compound  space group  system  theory  remark  result
ZnInGaO4  R3m  Ba on In's site  HSE  -  Ba–O nearest-neighbour bond length for charge 0 2.41 angstrom; Ba off-site displacement, q = 0 0.40 angstrom; Ba–O nearest-neighbour bond length for charge -1 2.46 angstrom; Ba off-site displacement, q = -1 0.41 angstrom
α-cristobalite SiO2(101) with a single-silanol density of 4.9 nm⁻²  -  band of the Hf-Cl stretch of Cl bonded to Hf (one mode per cell) at the reacting site after the step O-HfCl3* + H2O → O-HfCl2(OH)* + HCl (earlier: HfCl4 binds at O-H and loses Cl as HCl), supercell cross-section 1.6 nm²  GGA-PBEsol  not checked against measurements; the product may have lower forms; less sure, as it couples to atoms that were held; rough, from few k-points  per-cell infrared absorption intensity summed over x and y in the surface plane 15 km/mol
hafnia (HfO2)  P2_1/c, no. 14  cleavage on the (-111) plane, monoclinic baddeleyite phase, a < b < c, β = 100°, cleaved between atomic layers 0.67 Å apart, both surfaces O-terminated  r²SCAN  -  areal density of broken bonds 18.3 per nm²; longitudinal elastic constant normal to the plane 378 GPa
hcp Ru (10-12)[1-210] symmetrical tilt grain boundary containing Al  -  substitutional at Ru site, 2.92 solute atoms/nm²  PBEsol + Landauer transport  the same calculation in r2SCAN missed its lab check on pure metals' clean boundaries; may not be converged  change in specific resistance relative to the clean grain boundary 0.038 fΩ m²; AR 0.582 fΩ m²; electron reflection coefficient R (mean) 50.2 %; Landauer–Büttiker conductance per unit area 0.8616 ×10¹⁵ S/m²